DFT results

PET-OMat-S (machine-learned potential) gives Sr2Pd2Mn2SiGe3 in No. 5 a formation energy per atom of -0.53 eV per atom.